Computed values

compound; space group; system; method; remark; result
ordered Hf0.5Zr0.5GeO4; Pmmm; -; r2SCAN+rVV10; -; mean atomic volume 11.1 Å³/atom
HfTiTaN3; P-3m1; -; DFT (PBEsol); -; E_f -1.66 eV atom⁻¹
ordered Ta0.5Nb0.5P; P3m1; -; PET-MAD-S 1.6 (machine-learned potential); without LO-TO splitting; ω_max(Γ) 445 1/cm
ordered In0.75Ga0.25P; Cm; uniaxially strained by -0.5% along [001]; PET-MAD-S 1.6 (machine-learned potential); -; mean atomic volume 24.2 Å³/atom
ordered Ga0.5Al0.5P0.5Sb0.5; P3m1; -; DFT (PBEsol); -; "a-axis length 4.088 Å; c lattice constant 6.779 Å; ρ_calc 4.222 g/cm³; mean nearest-neighbor separation 2.450 Å"
Hf2Au; I4/mmm; -; DFT (PBE); -; "average DOS within approximately ±0.2 eV of the Fermi level 0.365 states/eV per atom; mean Fermi velocity ⟨v_F⟩ 4.842 10⁵ m/s"
Li2Ni3TaO8; R-3m; -; PBE+U; -; E_f -1.85 eV atom⁻¹
MnZnO2; P3m1; -; rigid-ion Morse (force field); -; B_0 113 GPa